binary-encounter-Bethe (BEB) theory on Hartree-Fock orbitals with an ωB97M-V threshold gives gaseous TaCl(OMe) (name: chloro(methoxo)tantalum) (remark: not checked against measurements; Hartree-Fock's electronic state may differ from DFT's; a ground state's spin is unsure; spin-contaminated) a total electron impact ionisation cross-section at 8 eV of 0.0637 Å², a total electron impact ionisation cross-section at 10 eV of 0.605 Å², a total electron impact ionisation cross-section at 12 eV of 1.25 Å², a total electron impact ionisation cross-section at 15 eV of 2.81 Å², a total electron impact ionisation cross-section at 20 eV of 5.51 Å² and a total electron impact ionisation cross-section at 30 eV of 9.13 Å².
binary-encounter-Bethe (BEB) theory on Hartree-Fock orbitals with an ωB97M-V threshold predicts that gaseous CoH(CO)3 (name: tricarbonylhydridocobalt) (remark: not checked against measurements; its ionization threshold is unsure; Hartree-Fock's electronic state may differ from DFT's) has a total electron impact ionisation cross-section at 8 eV of 0.0781 Å², a total electron impact ionisation cross-section at 10 eV of 0.404 Å², a total electron impact ionisation cross-section at 12 eV of 0.733 Å², a total electron impact ionisation cross-section at 15 eV of 1.39 Å², a total electron impact ionisation cross-section at 20 eV of 2.77 Å² and a total electron impact ionisation cross-section at 30 eV of 6.11 Å².
binary-encounter-Bethe (BEB) theory on Hartree-Fock orbitals with an ωB97M-V threshold predicts that gaseous Ru(acac)(cod) (name: (acetylacetonato)(1,5-cyclooctadiene)ruthenium) (remark: not checked against measurements; Hartree-Fock's electronic state may differ from DFT's) has a total electron impact ionisation cross-section at 8 eV of 0.153 Å², a total electron impact ionisation cross-section at 10 eV of 0.666 Å², a total electron impact ionisation cross-section at 12 eV of 2.21 Å², a total electron impact ionisation cross-section at 15 eV of 5.58 Å², a total electron impact ionisation cross-section at 20 eV of 13.3 Å² and a total electron impact ionisation cross-section at 30 eV of 25.4 Å².
binary-encounter-Bethe (BEB) theory on Hartree-Fock orbitals with an ωB97M-V threshold gives gaseous TiH (name: titanium monohydride) (remark: not checked against measurements; Hartree-Fock's electronic state may differ from DFT's) a total electron impact ionisation cross-section at 8 eV of 0.481 Å², a total electron impact ionisation cross-section at 10 eV of 1.10 Å², a total electron impact ionisation cross-section at 12 eV of 1.92 Å², a total electron impact ionisation cross-section at 15 eV of 3.03 Å², a total electron impact ionisation cross-section at 20 eV of 4.23 Å² and a total electron impact ionisation cross-section at 30 eV of 5.25 Å².
binary-encounter-Bethe (BEB) theory on Hartree-Fock orbitals with an ωB97M-V threshold predicts that gaseous ZnEt(NiPr2) (name: (diisopropylamido)(ethyl)zinc) (remark: not checked against measurements) has a total electron impact ionisation cross-section at 8 eV of 0.166 Å², a total electron impact ionisation cross-section at 10 eV of 0.631 Å², a total electron impact ionisation cross-section at 12 eV of 1.32 Å², a total electron impact ionisation cross-section at 15 eV of 3.39 Å², a total electron impact ionisation cross-section at 20 eV of 9.01 Å² and a total electron impact ionisation cross-section at 30 eV of 17.4 Å².
binary-encounter-Bethe (BEB) theory on Hartree-Fock orbitals with an ωB97M-V threshold gives gaseous LuH (name: lutetium monohydride) (remark: not checked against measurements; Hartree-Fock's electronic state may differ from DFT's) a total electron impact ionisation cross-section at 8 eV of 0.544 Å², a total electron impact ionisation cross-section at 10 eV of 1.41 Å², a total electron impact ionisation cross-section at 12 eV of 2.29 Å², a total electron impact ionisation cross-section at 15 eV of 3.44 Å², a total electron impact ionisation cross-section at 20 eV of 4.66 Å² and a total electron impact ionisation cross-section at 30 eV of 5.73 Å².
binary-encounter-Bethe (BEB) theory on Hartree-Fock orbitals with an ωB97M-V threshold predicts that gaseous BI2 (name: boron diiodide) (remark: not checked against measurements) has a total electron impact ionisation cross-section at 8 eV of 0.0330 Å², a total electron impact ionisation cross-section at 10 eV of 0.358 Å², a total electron impact ionisation cross-section at 12 eV of 1.38 Å², a total electron impact ionisation cross-section at 15 eV of 3.70 Å², a total electron impact ionisation cross-section at 20 eV of 6.89 Å² and a total electron impact ionisation cross-section at 30 eV of 10.3 Å².
binary-encounter-Bethe (BEB) theory on Hartree-Fock orbitals with an ωB97M-V threshold predicts that gaseous Mn(CO) (name: carbonylmanganese) (remark: not checked against measurements; Hartree-Fock's electronic state may differ from DFT's) has a total electron impact ionisation cross-section at 8 eV of 0.228 Å², a total electron impact ionisation cross-section at 10 eV of 1.22 Å², a total electron impact ionisation cross-section at 12 eV of 2.04 Å², a total electron impact ionisation cross-section at 15 eV of 2.90 Å², a total electron impact ionisation cross-section at 20 eV of 4.10 Å² and a total electron impact ionisation cross-section at 30 eV of 5.72 Å².
binary-encounter-Bethe (BEB) theory on Hartree-Fock orbitals with an ωB97M-V threshold predicts that gaseous Ga(OH2) (name: aquagallium) (remark: not checked against measurements) has a total electron impact ionisation cross-section at 8 eV of 1.53 Å², a total electron impact ionisation cross-section at 10 eV of 2.32 Å², a total electron impact ionisation cross-section at 12 eV of 3.07 Å², a total electron impact ionisation cross-section at 15 eV of 3.99 Å², a total electron impact ionisation cross-section at 20 eV of 5.10 Å² and a total electron impact ionisation cross-section at 30 eV of 6.35 Å².
binary-encounter-Bethe (BEB) theory on Hartree-Fock orbitals with an ωB97M-V threshold gives gaseous Ni(CO)3(NH3) (name: amminetricarbonylnickel) (remark: not checked against measurements; its ionization threshold is unsure; Hartree-Fock's electronic state may differ from DFT's) a total electron impact ionisation cross-section at 8 eV of 0.0976 Å², a total electron impact ionisation cross-section at 10 eV of 0.429 Å², a total electron impact ionisation cross-section at 12 eV of 0.827 Å², a total electron impact ionisation cross-section at 15 eV of 1.49 Å², a total electron impact ionisation cross-section at 20 eV of 3.30 Å² and a total electron impact ionisation cross-section at 30 eV of 7.51 Å².
binary-encounter-Bethe (BEB) theory on Hartree-Fock orbitals with an ωB97M-V threshold gives gaseous Ru(EtCp)(dmpd) (name: (2,4-dimethylpentadienyl)(ethylcyclopentadienyl)ruthenium (DER)) (remark: not checked against measurements; Hartree-Fock's electronic state may differ from DFT's) a total electron impact ionisation cross-section at 8 eV of 0.310 Å², a total electron impact ionisation cross-section at 10 eV of 1.23 Å², a total electron impact ionisation cross-section at 12 eV of 3.07 Å², a total electron impact ionisation cross-section at 15 eV of 6.54 Å², a total electron impact ionisation cross-section at 20 eV of 14.5 Å² and a total electron impact ionisation cross-section at 30 eV of 26.4 Å².
binary-encounter-Bethe (BEB) theory on Hartree-Fock orbitals with an ωB97M-V threshold predicts that gaseous Ti(OH) (name: hydroxotitanium) (remark: not checked against measurements; Hartree-Fock's electronic state may differ from DFT's; a ground state's spin is unsure) has a total electron impact ionisation cross-section at 8 eV of 0.571 Å², a total electron impact ionisation cross-section at 10 eV of 1.20 Å², a total electron impact ionisation cross-section at 12 eV of 1.79 Å², a total electron impact ionisation cross-section at 15 eV of 2.70 Å², a total electron impact ionisation cross-section at 20 eV of 3.92 Å² and a total electron impact ionisation cross-section at 30 eV of 5.29 Å².
binary-encounter-Bethe (BEB) theory on Hartree-Fock orbitals with an ωB97M-V threshold gives gaseous Ir(EtCp)(C2H4)2 (name: (ethylcyclopentadienyl)bis(ethylene)iridium) (remark: not checked against measurements; Hartree-Fock's electronic state may differ from DFT's) a total electron impact ionisation cross-section at 8 eV of 0.152 Å², a total electron impact ionisation cross-section at 10 eV of 0.831 Å², a total electron impact ionisation cross-section at 12 eV of 2.38 Å², a total electron impact ionisation cross-section at 15 eV of 5.54 Å², a total electron impact ionisation cross-section at 20 eV of 12.2 Å² and a total electron impact ionisation cross-section at 30 eV of 22.3 Å².
binary-encounter-Bethe (BEB) theory on Hartree-Fock orbitals with an ωB97M-V threshold gives gaseous Ru(Me-amd)(CO) (name: carbonyl(N,N'-dimethylacetamidinato)ruthenium) (remark: not checked against measurements; Hartree-Fock's electronic state may differ from DFT's) a total electron impact ionisation cross-section at 8 eV of 0.282 Å², a total electron impact ionisation cross-section at 10 eV of 0.885 Å², a total electron impact ionisation cross-section at 12 eV of 1.95 Å², a total electron impact ionisation cross-section at 15 eV of 3.94 Å², a total electron impact ionisation cross-section at 20 eV of 8.35 Å² and a total electron impact ionisation cross-section at 30 eV of 15.2 Å².
binary-encounter-Bethe (BEB) theory on Hartree-Fock orbitals with an ωB97M-V threshold predicts that gaseous IrCp(chd) (name: (1,3-cyclohexadiene)(cyclopentadienyl)iridium) (remark: not checked against measurements; Hartree-Fock's electronic state may differ from DFT's) has a total electron impact ionisation cross-section at 8 eV of 0.202 Å², a total electron impact ionisation cross-section at 10 eV of 1.04 Å², a total electron impact ionisation cross-section at 12 eV of 2.69 Å², a total electron impact ionisation cross-section at 15 eV of 5.88 Å², a total electron impact ionisation cross-section at 20 eV of 12.2 Å² and a total electron impact ionisation cross-section at 30 eV of 21.6 Å².
binary-encounter-Bethe (BEB) theory on Hartree-Fock orbitals with an ωB97M-V threshold gives gaseous Ti(NH2)2(NMe2)2 (name: diamidobis(dimethylamido)titanium) (remark: not checked against measurements; Hartree-Fock's electronic state may differ from DFT's) a total electron impact ionisation cross-section at 8 eV of 0.0353 Å², a total electron impact ionisation cross-section at 10 eV of 0.525 Å², a total electron impact ionisation cross-section at 12 eV of 1.53 Å², a total electron impact ionisation cross-section at 15 eV of 3.57 Å², a total electron impact ionisation cross-section at 20 eV of 8.56 Å² and a total electron impact ionisation cross-section at 30 eV of 16.1 Å².
binary-encounter-Bethe (BEB) theory on Hartree-Fock orbitals with an ωB97M-V threshold gives gaseous W(CO)2(NO) (name: dicarbonyl(nitrosyl)tungsten) (remark: not checked against measurements; Hartree-Fock's electronic state may differ from DFT's) a total electron impact ionisation cross-section at 8 eV of 0.100 Å², a total electron impact ionisation cross-section at 10 eV of 0.556 Å², a total electron impact ionisation cross-section at 12 eV of 1.39 Å², a total electron impact ionisation cross-section at 15 eV of 2.58 Å², a total electron impact ionisation cross-section at 20 eV of 4.71 Å² and a total electron impact ionisation cross-section at 30 eV of 8.60 Å².
binary-encounter-Bethe (BEB) theory on Hartree-Fock orbitals with an ωB97M-V threshold predicts that gaseous Ru(NH3) (name: ammineruthenium) (remark: not checked against measurements; Hartree-Fock's electronic state may differ from DFT's; a ground state's spin is unsure) has a total electron impact ionisation cross-section at 8 eV of 1.38 Å², a total electron impact ionisation cross-section at 10 eV of 2.37 Å², a total electron impact ionisation cross-section at 12 eV of 3.37 Å², a total electron impact ionisation cross-section at 15 eV of 4.73 Å², a total electron impact ionisation cross-section at 20 eV of 6.48 Å² and a total electron impact ionisation cross-section at 30 eV of 8.63 Å².
binary-encounter-Bethe (BEB) theory on Hartree-Fock orbitals with an ωB97M-V threshold predicts that gaseous Ru(allyl)2(cod) (name: bis(allyl)(1,5-cyclooctadiene)ruthenium) (remark: not checked against measurements; Hartree-Fock's electronic state may differ from DFT's) has a total electron impact ionisation cross-section at 8 eV of 0.128 Å², a total electron impact ionisation cross-section at 10 eV of 0.933 Å², a total electron impact ionisation cross-section at 12 eV of 2.79 Å², a total electron impact ionisation cross-section at 15 eV of 6.70 Å², a total electron impact ionisation cross-section at 20 eV of 14.9 Å² and a total electron impact ionisation cross-section at 30 eV of 27.2 Å².
binary-encounter-Bethe (BEB) theory on Hartree-Fock orbitals with an ωB97M-V threshold gives gaseous Cu(acac)(NCMe) (name: (acetonitrile)(acetylacetonato)copper) (remark: not checked against measurements; its ionization threshold is unsure; Hartree-Fock's electronic state may differ from DFT's) a total electron impact ionisation cross-section at 8 eV of 0.281 Å², a total electron impact ionisation cross-section at 10 eV of 0.863 Å², a total electron impact ionisation cross-section at 12 eV of 1.52 Å², a total electron impact ionisation cross-section at 15 eV of 3.03 Å², a total electron impact ionisation cross-section at 20 eV of 7.13 Å² and a total electron impact ionisation cross-section at 30 eV of 14.1 Å².
binary-encounter-Bethe (BEB) theory on Hartree-Fock orbitals with an ωB97M-V threshold gives gaseous Zr(NMe2)2(OH)2 (name: bis(dimethylamido)dihydroxozirconium) (remark: not checked against measurements; Hartree-Fock's electronic state may differ from DFT's) a total electron impact ionisation cross-section at 8 eV of 0.0487 Å², a total electron impact ionisation cross-section at 10 eV of 0.567 Å², a total electron impact ionisation cross-section at 12 eV of 1.24 Å², a total electron impact ionisation cross-section at 15 eV of 3.05 Å², a total electron impact ionisation cross-section at 20 eV of 7.70 Å² and a total electron impact ionisation cross-section at 30 eV of 14.9 Å².
binary-encounter-Bethe (BEB) theory on Hartree-Fock orbitals with an ωB97M-V threshold predicts that gaseous MoO(acac) (name: (acetylacetonato)oxomolybdenum) (remark: not checked against measurements; Hartree-Fock's electronic state may differ from DFT's; a ground state's spin is unsure) has a total electron impact ionisation cross-section at 8 eV of 0.181 Å², a total electron impact ionisation cross-section at 10 eV of 0.652 Å², a total electron impact ionisation cross-section at 12 eV of 1.38 Å², a total electron impact ionisation cross-section at 15 eV of 2.86 Å², a total electron impact ionisation cross-section at 20 eV of 6.44 Å² and a total electron impact ionisation cross-section at 30 eV of 12.3 Å².
binary-encounter-Bethe (BEB) theory on Hartree-Fock orbitals with an ωB97M-V threshold predicts that gaseous ScH2 (name: scandium dihydride) (remark: not checked against measurements; Hartree-Fock's electronic state may differ from DFT's) has a total electron impact ionisation cross-section at 8 eV of 0.176 Å², a total electron impact ionisation cross-section at 10 eV of 0.488 Å², a total electron impact ionisation cross-section at 12 eV of 1.24 Å², a total electron impact ionisation cross-section at 15 eV of 2.45 Å², a total electron impact ionisation cross-section at 20 eV of 3.86 Å² and a total electron impact ionisation cross-section at 30 eV of 5.20 Å².
binary-encounter-Bethe (BEB) theory on Hartree-Fock orbitals with an ωB97M-V threshold gives gaseous Co(tBu-dad) (name: (1,4-di-tert-butyl-1,4-diazabutadiene)cobalt) (remark: not checked against measurements; its ionization threshold is unsure; Hartree-Fock's electronic state may differ from DFT's; a ground state's spin is unsure) a total electron impact ionisation cross-section at 8 eV of 1.11 Å², a total electron impact ionisation cross-section at 10 eV of 2.06 Å², a total electron impact ionisation cross-section at 12 eV of 2.95 Å², a total electron impact ionisation cross-section at 15 eV of 5.24 Å², a total electron impact ionisation cross-section at 20 eV of 11.4 Å² and a total electron impact ionisation cross-section at 30 eV of 20.8 Å².
binary-encounter-Bethe (BEB) theory on Hartree-Fock orbitals with an ωB97M-V threshold gives gaseous SbMe2 (name: dimethylantimony) (remark: not checked against measurements) a total electron impact ionisation cross-section at 8 eV of 0.103 Å², a total electron impact ionisation cross-section at 10 eV of 0.689 Å², a total electron impact ionisation cross-section at 12 eV of 1.59 Å², a total electron impact ionisation cross-section at 15 eV of 2.91 Å², a total electron impact ionisation cross-section at 20 eV of 5.48 Å² and a total electron impact ionisation cross-section at 30 eV of 8.75 Å².
binary-encounter-Bethe (BEB) theory on Hartree-Fock orbitals with an ωB97M-V threshold predicts that gaseous Y(MeCp)3 (name: tris(methylcyclopentadienyl)yttrium) (remark: not checked against measurements; Hartree-Fock's electronic state may differ from DFT's) has a total electron impact ionisation cross-section at 8 eV of 0.264 Å², a total electron impact ionisation cross-section at 10 eV of 2.17 Å², a total electron impact ionisation cross-section at 12 eV of 4.65 Å², a total electron impact ionisation cross-section at 15 eV of 8.58 Å², a total electron impact ionisation cross-section at 20 eV of 17.5 Å² and a total electron impact ionisation cross-section at 30 eV of 31.0 Å².
binary-encounter-Bethe (BEB) theory on Hartree-Fock orbitals with an ωB97M-V threshold predicts that gaseous Mo(NH3) (name: amminemolybdenum) (remark: not checked against measurements; Hartree-Fock's electronic state may differ from DFT's; a ground state's spin is unsure) has a total electron impact ionisation cross-section at 8 eV of 1.28 Å², a total electron impact ionisation cross-section at 10 eV of 2.57 Å², a total electron impact ionisation cross-section at 12 eV of 3.81 Å², a total electron impact ionisation cross-section at 15 eV of 5.27 Å², a total electron impact ionisation cross-section at 20 eV of 7.06 Å² and a total electron impact ionisation cross-section at 30 eV of 9.16 Å².
binary-encounter-Bethe (BEB) theory on Hartree-Fock orbitals with an ωB97M-V threshold predicts that gaseous nacnac (name: the neutral radical of the N,N'-dimethyl-2,4-pentanediiminato ligand) (remark: not checked against measurements) has a total electron impact ionisation cross-section at 8 eV of 0.0310 Å², a total electron impact ionisation cross-section at 10 eV of 0.250 Å², a total electron impact ionisation cross-section at 12 eV of 0.809 Å², a total electron impact ionisation cross-section at 15 eV of 2.23 Å², a total electron impact ionisation cross-section at 20 eV of 6.36 Å² and a total electron impact ionisation cross-section at 30 eV of 13.0 Å².
binary-encounter-Bethe (BEB) theory on Hartree-Fock orbitals with an ωB97M-V threshold gives gaseous Ir(hfac) (name: (hexafluoroacetylacetonato)iridium) (remark: not checked against measurements; Hartree-Fock's electronic state may differ from DFT's) a total electron impact ionisation cross-section at 8 eV of 0.0223 Å², a total electron impact ionisation cross-section at 10 eV of 0.479 Å², a total electron impact ionisation cross-section at 12 eV of 1.37 Å², a total electron impact ionisation cross-section at 15 eV of 2.85 Å², a total electron impact ionisation cross-section at 20 eV of 5.49 Å² and a total electron impact ionisation cross-section at 30 eV of 11.4 Å².
binary-encounter-Bethe (BEB) theory on Hartree-Fock orbitals with an ωB97M-V threshold predicts that gaseous CH2Ph (name: benzyl radical) (remark: not checked against measurements) has a total electron impact ionisation cross-section at 8 eV of 0.114 Å², a total electron impact ionisation cross-section at 10 eV of 0.423 Å², a total electron impact ionisation cross-section at 12 eV of 1.11 Å², a total electron impact ionisation cross-section at 15 eV of 2.43 Å², a total electron impact ionisation cross-section at 20 eV of 5.39 Å² and a total electron impact ionisation cross-section at 30 eV of 10.0 Å².
binary-encounter-Bethe (BEB) theory on Hartree-Fock orbitals with an ωB97M-V threshold gives gaseous Sb(SH)2 (name: bis(sulfanyl)antimony) (remark: not checked against measurements) a total electron impact ionisation cross-section at 8 eV of 0.107 Å², a total electron impact ionisation cross-section at 10 eV of 0.536 Å², a total electron impact ionisation cross-section at 12 eV of 1.57 Å², a total electron impact ionisation cross-section at 15 eV of 3.71 Å², a total electron impact ionisation cross-section at 20 eV of 6.93 Å² and a total electron impact ionisation cross-section at 30 eV of 10.6 Å².
binary-encounter-Bethe (BEB) theory on Hartree-Fock orbitals with an ωB97M-V threshold predicts that gaseous Ru(CO)3(NH3) (name: amminetricarbonylruthenium) (remark: not checked against measurements; Hartree-Fock's electronic state may differ from DFT's) has a total electron impact ionisation cross-section at 8 eV of 0.243 Å², a total electron impact ionisation cross-section at 10 eV of 1.05 Å², a total electron impact ionisation cross-section at 12 eV of 2.06 Å², a total electron impact ionisation cross-section at 15 eV of 3.41 Å², a total electron impact ionisation cross-section at 20 eV of 6.06 Å² and a total electron impact ionisation cross-section at 30 eV of 11.1 Å².